formula, system, theory, WBO for the Hf–phenolic O bond of the ligand, min. Hf–O(hydroxo) Wiberg bond order (WBO), maximum Hf–OH Wiberg bond index, lowest Hf–OH2 Wiberg bond index, maximum Hf–OH₂ Wiberg bond index
aqueous [Hf(C6H5O)(OH)3(H2O)2], "distorted octahedral, singlet, ligand bound by 1 phenolic O; ligand, in any protonation state: phenolate", ωB97M-V/SMD//B3LYP-D4 with no outer waters, 0.66, 0.78, 0.83, 0.28, 0.30